We ran HSE06+D3 on GaAlP₂ [I4̄2d] and found that its formation energy is -0.59 eV/atom.
When LiAgSiS₃ [P2₁/c] is calculated with HSE06, the calculated band gap is 3.84 eV.
When Zr₃₂WAl₁₅C₁₆ [P6₃/mmc] is calculated with r²SCAN, the volume is 17.3 Å³/atom.
We ran r²SCAN on BeZnPo2 [I-42d] and found that its formation energy is -0.23 eV/atom.
We ran r²SCAN on NbGa₂ [Pnma] and found that its magnetic moment is 0.00 μB/atom.
We ran r²SCAN on a (001) slab of Hf₈C₃N₄ [C2/m] and found that its adsorption energy of whole H2O in r2SCAN is -0.79 eV.
When orthorhombic Lu₂Mo₃O₁₂ is calculated with HSE06, the calculated band gap is 5.49 eV.
When Sr₉Ir₅O₂₄ [R3̄c] is calculated with r²SCAN, the shear modulus is 42 GPa and the Young's modulus is 107 GPa.
We ran r²SCAN on CaNiGe [Pnma] and found that its density is 5.33 g/cm³, its energy above competing phases is 47 meV/atom, its cohesive energy is 4.08 eV/atom and its states at Fermi level is 0.63 per eV per atom.
When InAlO₃ [R3c] is calculated with G0W0 from r²SCAN (with r²SCAN's spin-orbit coupling added), the calculated least direct gap by G0W0 with spin-orbit coupling is 4.80 eV and the calculated excess of the least direct gap over the band gap by G0W0 with spin-orbit coupling is 0.00 eV.
When Y₂NiSi₃ [Fddd] is calculated with PBEsol, the shear modulus is 80 GPa and the Young's modulus is 194 GPa.
When TiPt2 [Immm] is calculated with r²SCAN, the density is 15.90 g/cm³, the cohesive energy is 6.29 eV/atom and the states at Fermi level is 0.568 per eV per atom.
We ran r²SCAN on ScTiSb [P4/nmm] and found that its largest atomic moment is 0.67 μB, its magnetisation is 0.00 T, its size of the spin polarisation at Fermi level is 0.00 % and its lead of parallel spins over the best other order is -17 meV per magnetic atom.
We ran r²SCAN on Hf4Si2As6H [Cmm2] (no spin) and found that its formation energy is -0.67 eV/atom.
We ran r²SCAN on Ta₂OsIr₄Pd [P4/mmm] and found that its shear modulus is 190 GPa and its Young's modulus is 479 GPa.
We ran r²SCAN+rVV10 on Ba₂C₃ [C2/m] and found that its bulk modulus is 55 GPa.
We ran r²SCAN+U on Mn4V2O9 [P-3c1] and found that its volume is 10.7 Å³/atom.
When a (0001) slab of LaInS₂ [P6₃/mmc] is calculated with r²SCAN+rVV10, the surface energy is 0.21 J/m2.
We ran r²SCAN on a (100) slab of Cu₂Mo₄O₁₃ [P1̄] and found that its ionization potential is 6.29 eV.
We ran r²SCAN on BaPbAl₄O₂(BO₃)₄ [R3̄] and found that its shear modulus is 31 GPa and its Young's modulus is 84 GPa.
We ran PET-MAD on a (211) slab of Ba₂La₂Bi₃ [I2₁3] and found that its adsorption energy of whole N2 by a learned potential, which relaxed the structures is -2.18 eV.
When the (001) surface of Sr2CoO4 [I4/mmm] is calculated with r²SCAN, the adsorption energy of whole H2 in r2SCAN is -0.09 eV.
We ran r²SCAN on Ti₄Nb₂CdB₁₀S₂ [P6̄m2] and found that its mean surface energy of the equilibrium shape is 0.53 J/m², its share of the equilibrium shape on its main form of face is 86 %, its flatness of the equilibrium shape is 12.48, its elongation of the equilibrium shape is 1 and its sphericity of the equilibrium shape is 0.39.
When SrWO₄ [I4₁/amd] is calculated with r²SCAN+rVV10, the shear modulus is 23 GPa and the Young's modulus is 62 GPa.